Simulation summary

harmonic transition-state theory on r²SCAN+rVV10//rev-vdW-DF2 run on Mo(NH2)F* dissociation to MoF* + NH2* on β-Mo2N(001) (Mo/N termination) (remark: the same calculation in rev-vdW-DF2 missed its lab check on barriers) finished: log10 of the forward rate constant in s⁻¹ at 200 °C = 2.8, log10 of the forward rate constant in s⁻¹ at 300 °C = 4.8, log10 of the forward rate constant in s⁻¹ at 400 °C = 6.2, base-10 logarithm of the per-site reverse rate constant in s⁻¹ at 300 °C and unit coverages = 9.1
r²SCAN+rVV10 run on single W adatom on a pseudomorphic Pd monolayer on W(110) (remark: the added element's arrangement is assumed) finished: nearest-neighbor Pd distance at the saddle point of the minimum-barrier hop = 2.48 Å, saddle-point height over the outermost atom of the clean surface, lowest-energy hopping path = 2.05 Å, Bader charge at the transition state for the most favourable hop = 0.38 e, magnitude of the adatom's Hirshfeld spin moment at the transition state of the lowest-barrier hop = 3.39 μ_B
LAK on r²SCAN geometries run on Ga2O3 in the amorphous phase, Ga atom (bonded to 6 O at 1.87 to 2.13 Å), quenched structure 4, no defects (remark: such values missed their lab check; a learned potential made the glass) finished: C_Q (e²qQ/h) of ⁷¹Ga = -12.9 MHz
r²SCAN+rVV10 run on 2H-WS2 (P63/mmc), Br on S's site finished: Bader charge on Br for defect charge state q = +1 = -0.36 e, Bader charge on Br for defect charge state q = 0 = -0.41 e
r²SCAN run on low-density amorphous InGaZnO4 (5.53 g/cm³), In atom (bonded to 5 O; 3.87 Å from the defect) at interstitial H (charge -1; as H on metal; nearest metals Zn at 1.7 Å, In at 1.9 Å, Zn at 2.9 Å, In at 2.9 Å and In at 3.4 Å) (remark: such values missed their lab check, which had only other elements; a learned potential made the glass; usually not the lowest form at this charge) finished: nuclear quadrupole interaction constant C_Q(¹¹⁵In) = 278 MHz, quadrupolar asymmetry parameter ηQ = 0.70
r²SCAN-D4//ωB97X-D3(BJ) run on gas-phase dissociative ionization e⁻ + MgCl(NEt2) → MgCl + NEt2⁺ (rearranged) + 2 e⁻ (remark: not checked against measurements) finished: 0 K thermochemical limit for the reaction = 8.01 eV
HSE06 on r²SCAN geometries run on a-In–Ga–Zn–O with cation ratio In:Ga:Zn = 5:1:3, In atom (bonded to 7 O; to 6 O without the defect; 3.54 Å from the defect) at an O vacancy (charge +2; the missing O was bonded to 2 In and 1 Zn; nearest metals Zn at 2.0 Å, In at 2.4 Å, In at 2.5 Å, In at 3.4 Å and In at 3.5 Å) (remark: such values missed their lab check, which had only other elements; a learned potential made the glass) finished: nuclear quadrupole interaction constant C_Q(¹¹⁵In) = 152 MHz
HSE06 on r²SCAN geometries run on a-InZnO (In:Zn = 1:1), In atom (bonded to 6 O; 3.94 Å from the defect) at an O vacancy holding one H (charge +1; as H on metal; the missing O was bonded to 1 In and 3 Zn; nearest metals Zn at 1.7 Å, In at 2.2 Å, Zn at 2.4 Å, Zn at 2.5 Å and In at 3.3 Å) (remark: such values missed their lab check, which had only other elements; a learned potential made the glass; the sign means little, as η is near 1) finished: nuclear quadrupole interaction constant C_Q(¹¹⁵In) = -124 MHz
PBEsol run on cubic Ni (nickel) (Fm-3m), solute Ag on the (111) surface, Ag substituting for a surface-layer Ni atom at the foot of the close-packed B-type step (triangular microfacet) on unreconstructed vicinal (332), terrace width 11.3 Å, one Ag per 7.3 Å of step finished: magnetic moment on the Ag atom = 0.0 μ_B
r²SCAN run on amorphous In-Ga-Zn oxide (In:Ga:Zn = 2:1:3), In atom (with a share of the trapped electrons; neighbours O at 2.17, 2.20, 2.38 and 2.52 Å; nearest metal Zn at 2.80 Å; 1.74 Å from the defect) at an O vacancy (charge 0; the missing O was bonded to 1 In, 1 Ga and 2 Zn; nearest metals Zn at 1.7 Å, In at 1.7 Å, Ga at 2.0 Å, Zn at 2.4 Å and Zn at 3.5 Å) (remark: such values missed their lab check, which had only other elements; a learned potential made the glass; it may ionize in a larger cell; includes a lasting rearrangement of the glass) finished: nuclear quadrupole interaction constant C_Q(¹¹⁵In) = -352 MHz, quadrupolar asymmetry parameter ηQ = 0.51
HSE06 (partly with r²SCAN force constants) + T-matrix and Boltzmann transport run on diamond (carbon), Cd_C defect, charge state +1, 3 unpaired electrons, free-carrier scattering neglected, defect concentration 1 × 10²⁰ cm⁻³ (remark: the same calculation in r2SCAN missed its lab check on dopants that give free carriers; leaves out scattering by the defect's spin or reorientation; from a small supercell, whose images affect the defect strongly) finished: average inverse relaxation time for phonon-defect scattering at 4 THz = 22 ns⁻¹, average inverse relaxation time for phonon-defect scattering at 6 THz = 210 ns⁻¹, average inverse relaxation time for phonon-defect scattering at 8 THz = 39 ns⁻¹, average inverse relaxation time for phonon-defect scattering at 12 THz = 47 ns⁻¹, average inverse relaxation time for phonon-defect scattering at 16 THz = 110 ns⁻¹, average inverse relaxation time for phonon-defect scattering at 24 THz = 120 ns⁻¹
HSE06 + Boltzmann transport with a constant mean free path run on TiP-type HfAs, relaxed using the r2SCAN functional (remark: the same calculation in r2SCAN missed its lab check) finished: ordinary Hall effect (OHE) coefficient in a weak a-axis magnetic field at 295 K (negative for electrons) = -15.3 ×10⁻¹⁰ m³/C, low-field ordinary Hall coefficient RH at 295 K for B ∥ c = -9.13 ×10⁻¹⁰ m³/C, direction-averaged ordinary low-field Hall coefficient RH at 295 K (negative for electrons) = -13.3 ×10⁻¹⁰ m³/C